Formula, Space group, System, Functional, Remark, ω_max(Γ) [cm-1]
TaNi₃, #221, -, HSE12, without LO-TO splitting, 244
AgLi₄NBr₂, #166, -, HSE06, without LO-TO splitting, 678
Li₃Hg₂In₃Te₈, #81, -, PBEsol, without LO-TO splitting, 330
Cs₂KNaOI₂, #71, -2.4% equibiaxial strain in (001), PBEsol, without LO-TO splitting, 270